Formula; Symmetry; Case; lab value; Method; Remark; Formation energy [eV/atom]
FeB-type titanium monosilicide; Pnma, #62; -; formation enthalpy = -159 kJ/mol; HSE; doubtful: it includes the strain energy of another functional's geometry; -0.83
monoclinic intermetallic RhCu2Al2; Cm, #8; -; -; r²SCAN; -; -0.48
cubic intermetallic ScAgCuGa; F-43m, #216; -; -; vdW-DF-cx; doubtful: it includes the strain energy of another functional's geometry; -0.34
orthorhombic strontium gold silicide (Sr2Au3Si); Pmm2, #25; -; -; PET-OMAD-S (machine-learned potential); -; -0.65
rhombohedral Ti2GeC; R3m, #160; -; -; vdW-DF2; -; -0.69
HfZrCN; Pmn21; -; -; GGA-PBEsol; -; -1.03
CaPdGaGe; R3m; -; -; r2SCAN+D3(BJ)-ATM; -; -0.63
orthorhombic Cs2Y2MgZnSe6; Amm2, #38; -; -; DFT-LDA; doubtful: it includes the strain energy of another functional's geometry; -1.50
SrHgF4; P4/nmm; 2 + 2 superlattice; -; HSE; -; -2.79
tetragonal Ca4BiTe2I; I4/mmm, #139; -; -; HSE; -; -1.57
InGa2Zn; Pmmm; -; -; optB88-vdW; doubtful: it includes the strain energy of another functional's geometry; 0.07
Ta4ZrVN6; P-6; -; -; HSE; -; -1.32
monoclinic Na3Ir3Se5S; Cm, #8; -; -; GGA-PBEsol; -; -0.60
tetragonal intermetallic HfRh6Ga; P4/mmm, #123; -; -; HSE; doubtful: it includes the strain energy of another functional's geometry; -0.68
orthorhombic Cs2HgFBr3; Immm, #71; -; -; DFT-LDA; -; -1.75
rhombohedral magnesium zinc telluride (MgZn3Te4); R3m, #160; -; -; r2SCAN+rVV10; -; -0.64
AuBi3O6; P2/m; -; -; r2SCAN-L; -; -1.07
monoclinic intermetallic MgCd2Sc6In3; C2/m, #12; -; -; HSE; -; -0.40
monoclinic Cd3Sc3As3SeS2; Cm, #8; -; -; DFT-LDA; -; -0.79
hexagonal intermetallic TaNi6In; P-6m2, #187; -; -; SCAN+rVV10; -; -0.17
cubic Ca4Po3Te; Pm-3m, #221; -; -; revTPSS; -; -1.53
tetragonal intermetallic TiAuZn2; P4/mmm, #123; -; -; r²SCAN; -; -0.25
orthorhombic intermetallic Zn3Y6Al2In; Immm, #71; -; -; r²SCAN; -; -0.47
tetragonal intermetallic VMnRu2; P4/mmm, #123; -; -; RPA@PBEsol; doubtful: it includes the strain energy of another functional's geometry; -0.22
tetragonal intermetallic TaZnAl2; P4/mmm, #123; -; -; rev-vdW-DF2; -; -0.16
tetragonal lead titanium zirconium oxide (Pb2TiZrO6); P4mm, #99; -; -; mBEEF; doubtful: it relaxed to a cell whose proportions differ from the given one's by over 8%; -2.59
tetragonal Hf3CN2; I4/mmm, #139; -; -; GGA-PBEsol; -; -1.71
tetragonal intermetallic LaCu2Au; P4/mmm, #123; -; -; PET-OMAD-S (machine-learned potential); doubtful: it relaxed to a cell whose proportions differ from the given one's by over 8%; 0.04
trigonal zirconium tantalum tin sulfide (ZrTaSnS6); P3m1, #156; -; -; r2SCAN+D3(BJ); -; -1.21
triclinic Mn2WCo3Pt3Ni3; P-1, #2; -; -; GGA-PBEsol; -; -0.15
tetragonal Li5AgIn2Al4Se12; I-4, #82; -; -; r²SCAN; -; -1.11
trigonal Cd2Al2Se3Te2; P-3m1, #164; -; -; SCAN; doubtful: it includes the strain energy of another functional's geometry; -0.64